According to rev-vdW-DF2, BBB adsorbed on Mo(321) has a nearest surface Mo distance from adsorbate B of 2.18 Å and a longest boron-boron bond length in the adsorbate of 1.67 Å.